Simulation summary

Ru2BaGeAs [I4mm] / optB86b-vdW / volume per atom: 20.7 Å3/atom